First-principles data

We ran HSE06 ΔSCF on r²SCAN+rVV10 geometries on a C atom (in C3H9AlNO; bonded to 3 H and C; one of 2 alike) of the adsorbed product of the step O-AlMe(OiPr)* + NH3 → O-Al(NH2)(OiPr)* + CH4 (earlier: AlMe2(OiPr) monomer binds at O-H and loses Me as CH4) on α-cristobalite SiO2(101) with 4.9 single silanols per nm² (coverage 0.61 per nm²) (remark: its lab check passed, but had no case like this; the product may have lower forms) and found that its C 1s XPS peak position on a binding-energy scale zeroed at the adsorbate-free surface's vacuum level and calibrated with one measured line is 290.07 eV.